* TiMoSSe3 (space group P3m1), +1.6% biaxial strain in the (0001) plane, other dimensions held: r2SCAN+D3(BJ) density of states within about 0.2 eV of the Fermi level 0.364 states/eV per atom, energy relative to the unstrained cell 6.860 meV/atom, mean in-plane stress, positive in tension 3.220 GPa
* TaTiC2 (space group P4/mmm): WC density of states within about 0.2 eV of the Fermi level 0.301 states/eV per atom, mean Fermi velocity 6.782 10⁵ m/s
* LaCuO3 (space group R-3c): GGA-PBEsol density of states within about 0.2 eV of the Fermi level 0.272 states/eV per atom
* HfRuVSi2 (space group I-4m2): r²SCAN density of states within about 0.2 eV of the Fermi level 0.644 states/eV per atom, spin polarisation near the Fermi level 74.00 %, largest spin moment on one atom 1.478 μB
* ZrMoSe3Te (space group P3m1): LDA density of states within about 0.2 eV of the Fermi level 0.293 states/eV per atom
* ordered SrMgSi0.5Ge0.5 (space group P4mm), -0.75% uniaxial strain along [110]: WC density of states within about 0.2 eV of the Fermi level 0.101 states/eV per atom
* Hf3Mo2Pd (space group P4/mmm), on the lattice of Nb3Mo2Pd: BLYP density of states within about 0.2 eV of the Fermi level 0.865 states/eV per atom
* ScPdAg (space group I4mm), on the lattice of ScAuAg: BEEF-vdW density of states within about 0.2 eV of the Fermi level 0.632 states/eV per atom, mean Fermi velocity 4.016 10⁵ m/s
* WHfS4 (space group P-6m2): AM05+SOC density of states within about 0.2 eV of the Fermi level 0.226 states/eV per atom
* W2NiB2 (space group Immm): GGA-PBEsol density of states within about 0.2 eV of the Fermi level 0.302 states/eV per atom, shear modulus (Hill average) 208.2 GPa, Young's modulus (Hill average) 521.0 GPa, Poisson's ratio (Hill average) 0.251, longitudinal speed of sound in a polycrystal 6.543 km/s, transverse speed of sound in a polycrystal 3.773 km/s
* CaIr2SiGe (space group I4mm), +2% biaxial strain in the (100) plane: r²SCAN density of states within about 0.2 eV of the Fermi level 0.257 states/eV per atom, energy relative to the unstrained cell 10.57 meV/atom, mean in-plane stress, positive in tension 4.721 GPa
* Ti2HfMoC4 (space group P2/m): LAK density of states within about 0.2 eV of the Fermi level 0.351 states/eV per atom
* PdMn3B2 (space group Fmm2): r2SCAN-L density of states within about 0.2 eV of the Fermi level 0.725 states/eV per atom, spin polarisation near the Fermi level 11.16 %, largest spin moment on one atom 3.022 μB
* LuRu3B (space group Pm-3m), on the lattice of HfRu3B: HISS+SOC density of states within about 0.2 eV of the Fermi level 0.593 states/eV per atom
* ScNbRh4 (space group F-43m): GGA-PBEsol density of states within about 0.2 eV of the Fermi level 1.241 states/eV per atom, shear modulus (Hill average) 98.86 GPa, Young's modulus (Hill average) 258.7 GPa, elastic constant C11 321.1 GPa, elastic constant C12 177.4 GPa, elastic constant C44 122.4 GPa
* Ti2GaN (space group R-3m): r²SCAN density of states within about 0.2 eV of the Fermi level 0.418 states/eV per atom, mean Fermi velocity 3.376 10⁵ m/s, Drude plasma energy (mean over directions) 3.789 eV, Drude plasma energy (in the basal plane) 3.801 eV, Drude plasma energy (along c) 3.765 eV, resistivity times mean free path, ρλ (mean over directions) 15.34 10⁻¹⁶ Ω m²